DFT results

Crystal & Method & Remark & ΔE of reaction with adsorbates at infinite separation [eV] \\
\hline
the reaction BH2I* → BHI* + H* on Mo(321) & RPBE//rev-vdW-DF2 & not checked against measurements & 0.05 \\